| Formula | Symmetry | Case | Theory | Result |
|---|---|---|---|---|
| YZrN2 | R-3m | Ti replacing Zr, 1 in 7 | PBEsol | DOS near EF (about ±0.4 eV) 0.240 states/eV per atom |
| LaVOSe2 | C2/m | Mn replacing vanadium (12-fold site), 1 in 6 | SOGGA | DOS near EF (about ±0.4 eV) 0.560 states/eV per atom; spin polarization around the Fermi energy 90.68 %; total magnetic moment per cell 14.12 μB; largest single-site spin moment (m_max) 3.812 μB |